* dehydrated a-SiO₂ (1.4 free OH nm⁻², strained and exposed Si), reaction HfCl4 → HfCl3* + Cl* at a full inhibitor layer of aniline (bound by aniline → C6H6N* + H*; 1.4 per nm²), less one molecule per cell,, cell footprint 1.45 nm², gas pressure set to 10 Pa: transition-state theory on HSE06-D3(BJ)//r²SCAN+rVV10 (remark: not checked against measurements; one patch of a glass that a learned potential made; the slab has a lower form; with estimated vibrations) activation energy of the reaction from the adsorbed state, from the local Arrhenius slope at 250 °C 0.57 eV, lg(k/s⁻¹) for the reaction starting from the adsorbed state, 250 °C 7.6, log10 of the rate constant of the reverse reaction in s⁻¹ at 250 °C -12.6, log10 of the reactive sticking probability at 250 °C 0.0